First-principles data

With BEEF-vdW, we obtain for NbNiSi (Imma) a N(E) within ~0.2 eV of EF of 0.705 states/eV per atom.